DFT results

With PBE, we obtain for Cr3FeO6 (space group #146) (biaxial ε_∥ = -2%, (0001) plane) a perpendicular strain ε_⊥ along the (0001) normal of 2.120 %.

With rigid-ion Morse (force field), we obtain for Ba3Ti2SnO9 (space group #65) a G_Hill of 89.31 GPa and an E_VRH of 225.8 GPa.

With PBE, we obtain for K2HgSnCl6 (space group #123) an atomic volume of 32.3 Å³ per atom.

With PET-OMat-S (machine-learned potential), we obtain for MnFeCo3Pd3 (space group #47) a G_Hill of 63.58 GPa and an E_VRH of 158.9 GPa.

Calculations on C5Si3 (space group #156) with PBE yield a mean density of states in a window of roughly ±0.2 eV centred on E_F of 0.175 states/eV per atom.

With PBE, we obtain for CdIn2Se2Te2 (space group #5) (-3% [100] uniaxial strain) an effective mass of electrons of 0.10 m_0.

Calculations on ScInGa2O6 (space group #146) (biaxial ε_∥ = +0.8%, (0001) plane) with PBE yield a unit-cell parameter a of 5.319 Å, a unit-cell edge length c of 14.02 Å, a density of 5.733 g/cm^3, a ⟨d_NN⟩ of 2.037 Å, a shortest bond length from In to its first coordination sphere of 2.123 Å and a longest In–X distance (X = first-shell neighbor) of 2.314 Å.

Calculations on Ga3PAs2 (space group #8) (under uniaxial strain of +2% in the [010] direction, other dimensions fixed) with MACE-MPA-0 (machine-learned potential) yield an energy relative to the unstrained structure of 3.544 meV per atom and a stress along the uniaxial loading direction (positive for tension) of 2.448 GPa.

With HSE06@PBE, we obtain for LuGa3O6 (space group Cm) a computed lowest direct band-gap energy E_dir of 4.087 eV.

With r2SCAN, we obtain for Sc4In3N7 (space group #166) (R-3m ordering, 14% unlike pairs) (remark: doubtful: it includes the strain energy of another functional's geometry) a formation enthalpy of -1.23 eV/atom.

With rVV10, we obtain for WMo3O12 (space group #6) (+2.4% biaxial strain in (001), no Poisson relaxation) a minimum optical phonon frequency ω_min at the Γ point (imaginary modes negative) of 36.44 1/cm.

Calculations on Os (space group #194) (under uniaxial strain of +2% in the [11-20] direction, other dimensions fixed) with PBE yield a mean density of states in a window of roughly ±0.2 eV centred on E_F of 0.588 states/eV per atom and an average v_F of 7.795 10⁵ m/s.

Calculations on ThCu2Ge2 (space group P4/nmm) with PBEsol (remark: without LO-TO splitting) yield a maximum zone-center phonon frequency (no LO-TO splitting) of 252 1/cm.

With PBEsol, we obtain for Cd2ZnF6 (space group Immm) a density of 6.174 g/cm^3, a ⟨d_NN⟩ of 2.207 Å, a unit-cell parameter a of 3.760 Å, a lattice parameter b of 5.269 Å, a unit-cell edge length c of 10.97 Å and a mean Cd-site bond distance (CN = 8) of 2.313 Å.

Calculations on LuTiAl2O6 (space group P4/mmm) with PBEsol yield a total magnetic moment per atom of 0.10 μB/atom.

Calculations on NaNbO3 (space group Amm2) (-3% uniaxial strain along [010], other dimensions held) with WC (remark: doubtful) yield a direction-averaged hole mass m_h (harmonic mean) of 1.563 m_0.

Calculations on PdAuSn6Bi2 (space group P2) with LDA (remark: doubtful) yield a mean density of states in a window of roughly ±0.2 eV centred on E_F of 0.388 states/eV per atom.

With PBEsol, we obtain for Pt3PdSi4 (space group #6) a unit-cell parameter a of 5.558 Å, a lattice parameter b of 3.579 Å, a unit-cell edge length c of 5.955 Å, a density of 11.27 g/cm^3, a ⟨d_NN⟩ of 2.423 Å and a ∠(a, c) of the conventional cell of 90.11 deg.

Calculations on anatase HfO2 with SCAN yield an energy relative to the fluorite phase of -59.72 meV per atom.

With PBE, we obtain for a sheet of HfZrSe2Te2 (+2% uniaxial strain along a shortest lattice vector) a work function φ of 4.99 eV.

With MACE-MPA-0 (machine-learned potential), we obtain for Ni6ZnAlC2 (space group #123) a minimum optical phonon frequency ω_min at the Γ point (imaginary modes negative) of 59.88 1/cm.

With LDA, we obtain for HfTaNbSe6 (space group P3m1) (remark: doubtful: it includes the strain energy of another functional's geometry) a formation enthalpy of -0.96 eV/atom.

With PBEsol, we obtain for W6AlSiC4 (space group #187) a formation enthalpy of 0.09 eV/atom.

Calculations on Ba2HfZrO6 (space group P4/mmm) with PBEsol yield a computed lowest direct band-gap energy E_dir of 3.434 eV.